Task: estimate the rev-vdW-DF2 result for SiH2I2(ads) → SiH2I(ads) + I(ads) on acac-precovered (2.6 nm⁻²) Co/Si-terminated CoSi(100) (1.56 nm² cell, acac: acetylacetonate) (remark: this method missed its lab check on clean surfaces' barriers; the layer rearranges into a higher form than its reference, and a lower one may exist).
Answer: transition-state energy relative to the separately adsorbed products 0.26 eV

Q: What does r2SCAN+rVV10//rev-vdW-DF2 give for the reaction SiH3Cl* → SiH2Cl* + H* on Si-terminated PtSi(011) (axes b < a < c) precovered with 17.7 Pt per nm² (1.58 nm² cell) (remark: the same calculation in rev-vdW-DF2 missed its lab check on clean surfaces' barriers; an adsorbed state may be short-lived; the path may rise further; only an estimate, as no saddle converged; further bonds break past the saddle; the top lies below the separated reactants or products)?
A: The transition-state energy relative to the separately adsorbed products is 1.27 eV.

Q: What does RPBE//rev-vdW-DF2 give for O2 dissociation (O2* → 2 O*) on Ru(0001) with 2.9 preadsorbed PF3 per nm² (1.02 nm² cell) (remark: the saddle is mainly another motion than the bond's breaking)?
A: The transition-state energy relative to the separately adsorbed products is 3.64 eV.

Task: estimate the rev-vdW-DF2 result for the reaction SiH2I2* → SiH2I* + I* on Si-terminated CoSi2(111) precovered with 2.7 Me-amd per nm² (1.49 nm² cell, Me-amd: N,N'-dimethylacetamidinate) (remark: this method missed its lab check on clean surfaces' barriers; the layer rearranges into a lower form than its reference; an adsorbed state may be short-lived; the layer has a lower arrangement that the search missed; the barrier may be too low, as DFT didn't follow the whole path).
Answer: transition-state energy relative to the separately adsorbed products 1.87 eV

Q: What does rev-vdW-DF2 give for the reaction CH3CH2I* → CH2CH2I* + H* on Ir(111) precovered with 3.1 acac per nm² (1.61 nm² cell, acac: acetylacetonate) (remark: this method missed its lab check on clean surfaces' barriers; the layer rearranges into a higher form than its reference, and a lower one may exist; an adsorbed state may be short-lived; the layer rearranges into a lower form than its reference; the layer has a lower arrangement that the search missed; the barrier may be too high, as the path starts above the reactants' lowest state; the search may have missed a lower arrangement of the layer)?
A: The transition-state energy relative to the separately adsorbed products is 1.42 eV.

Task: estimate the rev-vdW-DF2 result for the formation of 2 O* from surface-bound O2 on the (211) facet of Rh with 1.7 Cp rings per nm² already adsorbed (1.78 nm² cell) (remark: this method missed its lab check on clean surfaces' barriers; the search may have missed a lower arrangement of the layer).
Answer: transition-state energy relative to the separately adsorbed products 2.63 eV

Task: estimate the r2SCAN+rVV10//rev-vdW-DF2 result for Rh(C2H4)2* → Rh(C2H4)* + C2H4* on the (110) face of RhAl, Al/Rh-terminated, with 4.0 Al(CH3) nm⁻² preadsorbed (1.01 nm² cell) (remark: the same calculation in rev-vdW-DF2 missed its lab check on clean surfaces' barriers; the layer rearranges into a lower form than its reference).
Answer: transition-state energy relative to the separately adsorbed products 2.05 eV

Task: estimate the r2SCAN+rVV10//rev-vdW-DF2 result for the reaction CH3OH* + Cl* → CH3O* + HCl* on Mo(110) precovered with 8.9 Cl per nm² (1.12 nm² cell) (remark: the same calculation in rev-vdW-DF2 missed its lab check on clean surfaces' barriers; the layer rearranges into a higher form than its reference, and a lower one may exist; the saddle has no imaginary mode on a rigid slab).
Answer: transition-state energy relative to the separately adsorbed products 0.83 eV